Computed values

r²SCAN predicts that Fe₂CoSn (space group F4̄3m) has an atomic volume of 13.3 Å³ per atom.
PET-MAD-S 1.6 (machine-learned potential) gives AgMgSn (space group I4mm) a heat of formation of -0.05 eV/atom.
GGA-PBEsol predicts that Ba₂LaRuO₆ (space group R3̄) (+1% [112̄0] uniaxial strain) (remark: not the ground state) has a lowest zone-centre optic mode frequency (negative when imaginary) of 38.94 cm^-1.
r²SCAN predicts that BaSi2 (space group C2/m) has an electronic DOS in a window of about ±0.2 eV centered on the Fermi energy of 0.333 states/eV per atom and an energy relative to the P3̄m1 phase of 62.99 meV/atom.
HSE06 gives MgCa₂S₃ (space group Immm) (remark: doubtful) a CBM effective mass of 0.41 m_0.
WC gives Pd₄AuIn (space group C2/m) an electronic DOS in a window of about ±0.2 eV centered on the Fermi energy of 0.486 states/eV per atom.
rev-vdW-DF2 predicts that Ga3AlAsSb3 (space group Pmm2) has a calculated VBM–CBM gap of 0.15 eV.
DD-r²SCANH+SOC gives Ba₃Ga₃Ge₂SbO₁₄ (space group P321) a calculated VBM–CBM gap of 6.55 eV.